First-principles data

We ran PET-OMat-S (machine-learned potential) on L12 ScRh3 and found that its lowest optical phonon at the zone centre (negative if imaginary) is 146.2 cm⁻¹.